With DFT (PBEsol), we obtain for LaY3Pt4Bi4 in Cm (-1.2% biaxial strain in the (001) plane) a maximum first-shell bond length around lanthanum of 2.970 Å and a relative change in the (001) interplanar spacing of 1.074 %.
With GW (G0W0 from PBE), we obtain for B1 PbS (-0.75% uniaxial strain along [001]) a computed VBM–CBM gap of 0.60 eV. In the lab, unstrained PbS (galena, Fm-3m) shows a band gap of 0.4 eV.
Calculations on SnZrSr₂O₆ in #123 with DFT (PBEsol) yield a ΔHf of -2.85 eV/atom.
Calculations on PdP2 in C2/c (+1.5% biaxial strain in the (001) plane) with r2SCAN meta-GGA yield a harmonic average of the effective mass of holes over crystal directions of 0.773 mₑ, a total energy per atom referenced to zero strain of 5.040 meV/atom and a mean in-plane stress (negative in compression) of 3.190 GPa.